First-principles data

bixbyite In2O3, defect pair of N incorporated on the O sublattice and Mo incorporated on the In sublattice (NO–MoIn), charge +1, spin 1/2, on the In site with 6 O at a mean 2.19 Å, about C1 symmetry, nucleus: In with 6 O at 2.12 to 2.27 Å, 3.37 Å from the atom with the most spin
functional: hybrid DFT (HSE06)
e²Qq/h of ¹¹⁵In: 110 MHz
electric field gradient asymmetry parameter: 0.79
local spin population from Voronoi analysis: 0.008 electrons
s-orbital spin population in the atom's PAW sphere: 0.007 electrons
p-orbital spin population in the atom's PAW sphere: 0.003 electrons